r²SCAN molecular dynamics gives the recoil ejection of F from the surface of Cl-terminated Si(100)-(2×1) (initially one Cl per dimer atom) with 0.8 Cl atoms per nm² replaced by F (kick along the outward normal to the F atom, which has 1 F-Si bond to the surface and lies 0.44 Å below the highest atom, 1.18 nm² cell at 0 K) (remark: not checked against measurements) an outward kinetic energy left to the F once it has escaped (estimated after a recoil of 6.88 eV) of 0.20 eV and an outward kinetic energy left to the F once it has escaped (estimated after a recoil of 8.357 eV) of 1.95 eV. r²SCAN molecular dynamics predicts that the recoil ejection of F from the surface of fluorinated α-Al2O3(0001), with 5.1 terminal F and 5.1 bridging F per nm² (kick along the outward normal to the F atom, which has 1 F-Al bond to the surface and is outermost, 1.37 nm² cell at 0 K) (remark: not checked against measurements) has an outward kinetic energy left to the F once it has escaped (estimated after a recoil of 8.106 eV) of 0.13 eV and an outward kinetic energy left to the F once it has escaped (estimated after a recoil of 10.07 eV) of 2.48 eV. r²SCAN molecular dynamics predicts that the recoil ejection of F from the surface of fluorinated monoclinic ZrO2(001), with 7.5 bridging F per nm² (kick along the outward normal to the F atom, which has 2 F-Zr bonds to the surface and is outermost, 1.07 nm² cell at 0 K) (remark: not checked against measurements) has an outward kinetic energy left to the F once it has escaped (estimated after a recoil of 10.14 eV) of 2.28 eV.